Calculated properties

Calculations on Zn substituting for Ga in CuGaSiSe4 (I-4) (1 in 5) with HSE06 (remark: doubtful: it includes the strain energy of another functional's geometry) yield a substitution energy of 1.13 eV.

Calculations on Si incorporated on the Al sublattice (next to 6 Al and 6 Ta) in TiTa₅Al₂C₄ (P3m1) (site fraction 1/8) with r2SCAN+rVV10 yield a substitution energy of 0.41 eV.

Calculations on Cd incorporated on the Ag sublattice in AgCu₂MnSe₄ (I4̄2m) (site fraction 1/4) with OFR2 (remark: doubtful: it includes the strain energy of another functional's geometry) yield a substitution energy of -1.14 eV.

Calculations on As incorporated on the Sb sublattice in filled skutterudite SrRu₄Sb₁₂ (site fraction 1/24) with PET-MAD-S 1.6 (machine-learned potential) yield a substitution energy of -0.03 eV.

With TM, we obtain for Ga incorporated on the Sn sublattice in Mg₃RuPd₂Sn₃ (P6̄2m) (site fraction 1/9) (remark: doubtful: it includes the strain energy of another functional's geometry) a substitution energy of 0.13 eV.

Calculations on W incorporated on the Zr sublattice (site 1 of 2) in Hf₂Zr₂NbN₅ (C2) (site fraction 1/6) with vdW-DF2 (remark: doubtful: it includes the strain energy of another functional's geometry) yield a substitution energy of 3.62 eV.

Calculations on Al substituting for Ti in a sheet of HfTi2Te6 (1 in 8) with PBEsol (remark: doubtful: it includes the strain energy of another functional's geometry) yield a substitution energy of 1.45 eV.

Calculations on Mg incorporated on the Hf sublattice (4-fold site) in Hf₃Ge₂ (P4/mbm) (site fraction 1/18) with PBEsol yield a substitution energy of 1.06 eV.

Calculations on Co incorporated on the Cu sublattice in Sr₃Ni₄Cu₄ (I4̄2m) (site fraction 1/12) with HSE06 (remark: doubtful: it includes the strain energy of another functional's geometry) yield a substitution energy of 0.29 eV.

Calculations on Ta incorporated on the U sublattice in Th3P4-type U₃Sb₄ (site fraction 1/12) with LDA yield a substitution energy of 1.14 eV.

Calculations on Zn substituting for Ag in CaAg2In5 (Immm) (1 in 6) with r2SCAN yield a substitution energy of 0.19 eV.

With HSE06, we obtain for As incorporated on the S sublattice (site 1 of 4) in Tl₃Cu₃Ta₂S₈ (P1) (site fraction 1/16) a substitution energy of 2.21 eV.

With LDA, we obtain for N incorporated on the O sublattice (4-fold site) in Y₂Zr₂O₇ (yttrium zirconate) (C2/m) (site fraction 1/21) (remark: doubtful: it includes the strain energy of another functional's geometry) a substitution energy of 5.68 eV.

Calculations on Ni incorporated on the Cu sublattice in AgCuIn₄ (Cccm) (site fraction 1/6) with HSE06 yield a substitution energy of -0.29 eV.

With TM, we obtain for Pb incorporated on the Ga sublattice (site 1 of 3) in Ga₅Al₂Sb₇ (P1) (site fraction 1/10) (remark: doubtful: it includes the strain energy of another functional's geometry) a substitution energy of 1.32 eV.

Calculations on Ge incorporated on the As sublattice in BaCu₆As₂ (P4/mmm) (site fraction 1/8) with rev-vdW-DF2 (remark: doubtful: it includes the strain energy of another functional's geometry) yield a substitution energy of 0.64 eV.

With PBEsol, we obtain for Se incorporated on the Te sublattice in Sc₅SbTe₄ (I4/m) (site fraction 1/12) a substitution energy of -1.04 eV.

With r2SCAN, we obtain for Ga incorporated on the Zn sublattice in HgZnSe₂ (I4̄2d) (site fraction 1/8) a substitution energy of 0.86 eV.

With HSE06, we obtain for Al substituting for Co in Sc2CoGa (P4/mmm) (1 in 8) a substitution energy of 0.06 eV.

Calculations on Hf substituting for Zr (next to 3 N) in Zr3CN (R3m) (1 in 21) with LDA (remark: doubtful: it includes the strain energy of another functional's geometry) yield a substitution energy of -0.02 eV.

With BEEF-vdW, we obtain for Lu incorporated on the La sublattice in LaAu₃As₂ (P1̄) (site fraction 1/4) (remark: doubtful: it includes the strain energy of another functional's geometry) a substitution energy of 1.32 eV.

With PBEsol, we obtain for B incorporated on the C sublattice in Ta₄GaAlC₂ (P6̄m2) (site fraction 1/8) a substitution energy of 0.20 eV.

Calculations on Li incorporated on the Ni sublattice in rhombohedral LaNiO₃ (site fraction 1/8) with PBEsol (remark: doubtful) yield a substitution energy of -1.61 eV.

Calculations on Sc incorporated on the Ti sublattice in Zr₃TiWSi₃ (P6̄c2) (site fraction 1/4) with HSE06 yield a substitution energy of 0.50 eV.

Calculations on Bi incorporated on the Sb sublattice in Mg₂RhNiSb₂ (C2/c) (site fraction 1/8) with HSE06 yield a substitution energy of 0.62 eV.

With optB88-vdW, we obtain for Ge incorporated on the Bi sublattice in LaGaSbBi (P2₁) (site fraction 1/8) (remark: doubtful: it includes the strain energy of another functional's geometry) a substitution energy of 0.31 eV.

With HSE06, we obtain for Fe substituting for Pt (next to 8 Nb and 4 Pt) in Nb2Pt3 (C2/m) (1 in 21) a substitution energy of 3.01 eV.

Calculations on B incorporated on the C sublattice (next to 1 Si and 3 W) in NbWSi₂C₄ (P3m1) (site fraction 1/16) with r2SCAN+D3(BJ)-ATM yield a substitution energy of 0.63 eV.

With mBEEF, we obtain for Cd incorporated on the Nb sublattice in delta′-niobium nitride (site fraction 1/18) (remark: doubtful: it includes the strain energy of another functional's geometry) a substitution energy of 4.82 eV.

With PBEsol, we obtain for Ge incorporated on the Sn sublattice (site 1 of 2) in BaSrSn₂Se₄ (P2/m) (site fraction 1/8) a substitution energy of 0.71 eV.

Calculations on Ta incorporated on the Hf sublattice (15-fold site) in Hf₅AlSn₂ (C2/c) (site fraction 1/20) with HSE06 yield a substitution energy of 0.52 eV.

With r2SCAN, we obtain for Ge incorporated on the In sublattice (site 2 of 2) in In₃AlAs₂Sb₂ (Amm2) (site fraction 1/12) (remark: doubtful) a substitution energy of 1.21 eV.